Rh(111) with adsorbed RhF6 by detailed balance with unit sticking on r²SCAN+rVV10//rev-vdW-DF2 (remark: the same calculation in rev-vdW-DF2 missed its lab check on binding energies; the energy of spin polarization is rev-vdW-DF2's; the slab's lower magnetic state isn't used) → log10 of the rate constant for desorption in s⁻¹ at 200 °C -33.8, log10 of the rate constant for desorption in s⁻¹ at 300 °C -25.2, log10 of the rate constant for desorption in s⁻¹ at 400 °C -19.2
adsorbed TiI4 on Si–Ti-terminated C54-TiSi2(131) (lattice constants ordered a < b < c) by detailed balance with unit sticking on RPBE//rev-vdW-DF2 (remark: the same calculation in rev-vdW-DF2 missed its lab check on binding energies; some starts fell apart, so it may be short-lived) → log10 of the rate constant for desorption in s⁻¹ at 200 °C -2.4, log10 of the rate constant for desorption in s⁻¹ at 300 °C 1.1, log10 of the rate constant for desorption in s⁻¹ at 400 °C 3.5
SiHF3* on Si-terminated t-MoSi2(112) by detailed balance with unit sticking on optB88-vdW//rev-vdW-DF2 (remark: the same calculation in rev-vdW-DF2 missed its lab check on binding energies) → log10 of the rate constant for desorption in s⁻¹ at 200 °C 12.5, log10 of the rate constant for desorption in s⁻¹ at 300 °C 12.8, log10 of the rate constant for desorption in s⁻¹ at 400 °C 13.0
SiH3CH3 adsorbate on IrSi(011) with Si termination, indexed with axes b < a < c by detailed balance with unit sticking on r²SCAN+rVV10//rev-vdW-DF2 (remark: the same calculation in rev-vdW-DF2 missed its lab check on binding energies) → log10 of the rate constant for desorption in s⁻¹ at 200 °C 10.4, log10 of the rate constant for desorption in s⁻¹ at 300 °C 11.2, log10 of the rate constant for desorption in s⁻¹ at 400 °C 11.7
CH3I/NiSi2(111) (Si-terminated) by detailed balance with unit sticking on r²SCAN+rVV10//rev-vdW-DF2 (remark: the same calculation in rev-vdW-DF2 missed its lab check on binding energies) → log10 of the rate constant for desorption in s⁻¹ at 200 °C 11.2, log10 of the rate constant for desorption in s⁻¹ at 300 °C 11.7, log10 of the rate constant for desorption in s⁻¹ at 400 °C 12.1
SiClF3 adsorbate on PtSi(011) with Si termination, indexed with axes b < a < c by detailed balance with unit sticking on rev-vdW-DF2 (remark: this method missed its lab check on binding energies) → log10 of the rate constant for desorption in s⁻¹ at 200 °C 13.4, log10 of the rate constant for desorption in s⁻¹ at 300 °C 13.7, log10 of the rate constant for desorption in s⁻¹ at 400 °C 13.8
Mo(321) with adsorbed CH3CCH by detailed balance with unit sticking on RPBE//rev-vdW-DF2 (remark: the same calculation in rev-vdW-DF2 missed its lab check on binding energies) → log10 of the rate constant for desorption in s⁻¹ at 200 °C -12.2, log10 of the rate constant for desorption in s⁻¹ at 300 °C -7.1, log10 of the rate constant for desorption in s⁻¹ at 400 °C -3.5
AlFI2 adsorbed on Al-terminated Al3Ti(110) by detailed balance with unit sticking on RPBE//rev-vdW-DF2 (remark: the same calculation in rev-vdW-DF2 missed its lab check on binding energies) → log10 of the rate constant for desorption in s⁻¹ at 200 °C 2.5, log10 of the rate constant for desorption in s⁻¹ at 300 °C 5.1, log10 of the rate constant for desorption in s⁻¹ at 400 °C 6.8
HN(CH3)2 adsorbed on Si-terminated HfSi(210) (axes b < c < a) by detailed balance with unit sticking on r²SCAN+rVV10//rev-vdW-DF2 (remark: the same calculation in rev-vdW-DF2 missed its lab check on binding energies) → log10 of the rate constant for desorption in s⁻¹ at 200 °C 0.2, log10 of the rate constant for desorption in s⁻¹ at 300 °C 3.0, log10 of the rate constant for desorption in s⁻¹ at 400 °C 5.0
O2 on Co/Si-terminated CoSi2(110) by detailed balance with unit sticking on RPBE//rev-vdW-DF2 (remark: the same calculation in rev-vdW-DF2 missed its lab check on binding energies) → log10 of the rate constant for desorption in s⁻¹ at 200 °C -8.7, log10 of the rate constant for desorption in s⁻¹ at 300 °C -4.4, log10 of the rate constant for desorption in s⁻¹ at 400 °C -1.4
O2 on Al/Co-terminated CoAl(110) by detailed balance with unit sticking on optB88-vdW//rev-vdW-DF2 (remark: the same calculation in rev-vdW-DF2 missed its lab check on binding energies; some starts fell apart, so it may be short-lived) → log10 of the rate constant for desorption in s⁻¹ at 200 °C -7.9, log10 of the rate constant for desorption in s⁻¹ at 300 °C -3.6, log10 of the rate constant for desorption in s⁻¹ at 400 °C -0.7
WCl6 adsorbed on Si-terminated tetragonal WSi2(112) by detailed balance with unit sticking on r²SCAN+rVV10//rev-vdW-DF2 (remark: the same calculation in rev-vdW-DF2 missed its lab check on binding energies; some starts fell apart, so it may be short-lived) → log10 of the rate constant for desorption in s⁻¹ at 200 °C -13.6, log10 of the rate constant for desorption in s⁻¹ at 300 °C -8.6, log10 of the rate constant for desorption in s⁻¹ at 400 °C -5.0
CH2NH/RhSi(011) (MnP-type, Si-terminated, axes b < a < c) by detailed balance with unit sticking on RPBE//rev-vdW-DF2 (remark: the same calculation in rev-vdW-DF2 missed its lab check on binding energies) → log10 of the rate constant for desorption in s⁻¹ at 200 °C 10.2, log10 of the rate constant for desorption in s⁻¹ at 300 °C 11.5, log10 of the rate constant for desorption in s⁻¹ at 400 °C 12.4
CH3CCH adsorbed on Ru(10-15) by detailed balance with unit sticking on r²SCAN+rVV10//rev-vdW-DF2 (remark: the same calculation in rev-vdW-DF2 missed its lab check on binding energies) → log10 of the rate constant for desorption in s⁻¹ at 200 °C -20.7, log10 of the rate constant for desorption in s⁻¹ at 300 °C -14.2, log10 of the rate constant for desorption in s⁻¹ at 400 °C -9.6
MoOCl adsorbed on Si-terminated Mo3Si(110) by detailed balance with unit sticking on rev-vdW-DF2 (remark: this method missed its lab check on binding energies) → log10 of the rate constant for desorption in s⁻¹ at 200 °C -36.2, log10 of the rate constant for desorption in s⁻¹ at 300 °C -26.7, log10 of the rate constant for desorption in s⁻¹ at 400 °C -20.1
NO on Ni/Si-terminated NiSi(111) by detailed balance with unit sticking on rev-vdW-DF2 (remark: this method missed its lab check on binding energies) → log10 of the rate constant for desorption in s⁻¹ at 200 °C -12.2, log10 of the rate constant for desorption in s⁻¹ at 300 °C -7.0, log10 of the rate constant for desorption in s⁻¹ at 400 °C -3.4
Ru(EtCp)2 adsorbed on Al-terminated RuAl(100) by detailed balance with unit sticking on r²SCAN+rVV10//rev-vdW-DF2 (remark: the same calculation in rev-vdW-DF2 missed its lab check on binding energies) → log10 of the rate constant for desorption in s⁻¹ at 200 °C 9.7, log10 of the rate constant for desorption in s⁻¹ at 300 °C 11.0, log10 of the rate constant for desorption in s⁻¹ at 400 °C 11.8
CO2/TaSi2(10-12) (Si-terminated) by detailed balance with unit sticking on optB88-vdW//rev-vdW-DF2 (remark: the same calculation in rev-vdW-DF2 missed its lab check on binding energies; the surface itself rearranges; some starts fell apart, so it may be short-lived) → log10 of the rate constant for desorption in s⁻¹ at 200 °C 9.4, log10 of the rate constant for desorption in s⁻¹ at 300 °C 10.7, log10 of the rate constant for desorption in s⁻¹ at 400 °C 11.5
W(110) with adsorbed WCl6 by detailed balance with unit sticking on optB88-vdW//rev-vdW-DF2 (remark: the same calculation in rev-vdW-DF2 missed its lab check on binding energies; some starts fell apart, so it may be short-lived) → log10 of the rate constant for desorption in s⁻¹ at 200 °C -17.4, log10 of the rate constant for desorption in s⁻¹ at 300 °C -11.7, log10 of the rate constant for desorption in s⁻¹ at 400 °C -7.7
Si2H6 adsorbed on Cu(111) by detailed balance with unit sticking on optB88-vdW//rev-vdW-DF2 (remark: the same calculation in rev-vdW-DF2 missed its lab check on binding energies; an adsorbate has partly split) → log10 of the rate constant for desorption in s⁻¹ at 200 °C 8.2, log10 of the rate constant for desorption in s⁻¹ at 300 °C 9.6, log10 of the rate constant for desorption in s⁻¹ at 400 °C 10.7
CH3 adsorbed on Ni(111) by detailed balance with unit sticking on rev-vdW-DF2 (remark: this method missed its lab check on binding energies) → log10 of the rate constant for desorption in s⁻¹ at 200 °C -6.0, log10 of the rate constant for desorption in s⁻¹ at 300 °C -2.0, log10 of the rate constant for desorption in s⁻¹ at 400 °C 0.7
HMe-amd adsorbed on Al/Rh-terminated RhAl(110), HMe-amd: N,N'-dimethylacetamidine by detailed balance with unit sticking on rev-vdW-DF2 (remark: this method missed its lab check on binding energies) → log10 of the rate constant for desorption in s⁻¹ at 200 °C 5.9, log10 of the rate constant for desorption in s⁻¹ at 300 °C 8.3, log10 of the rate constant for desorption in s⁻¹ at 400 °C 10.0
cyclo[CH(SiCl3)CHCHCHCH] adsorbed on Sc/Si-terminated ScSi(010) (axes c < a < b) by detailed balance with unit sticking on optB88-vdW//rev-vdW-DF2 (remark: the same calculation in rev-vdW-DF2 missed its lab check on binding energies; some starts fell apart, so it may be short-lived) → log10 of the rate constant for desorption in s⁻¹ at 200 °C -3.7, log10 of the rate constant for desorption in s⁻¹ at 300 °C 0.0, log10 of the rate constant for desorption in s⁻¹ at 400 °C 2.6
SiHI3/Mo5Si3(110) (Si-terminated) by detailed balance with unit sticking on r²SCAN+rVV10//rev-vdW-DF2 (remark: the same calculation in rev-vdW-DF2 missed its lab check on binding energies) → log10 of the rate constant for desorption in s⁻¹ at 200 °C 8.3, log10 of the rate constant for desorption in s⁻¹ at 300 °C 9.8, log10 of the rate constant for desorption in s⁻¹ at 400 °C 10.8